Crystal & System & Method & Remark & Mean bond length of Ba [Å] & Shortest bond of Ba [Å] & Effective coordination number of Ba & Largest displacement of Ba from its ideal site [Å] & Mean bond length of Zr [Å] & Shortest bond of Zr [Å] \\
\hline
perovskite BaZrO3 with 1 Al for Zr and 1 F for O in 8 formula units & lowest arrangement found, stress-free, space group P4 & r2SCAN+rVV10 & not checked against measurements; its symmetry isn't settled & 2.938 & 2.863 & 11.9 & 0.08 & 2.089 & 1.996 \\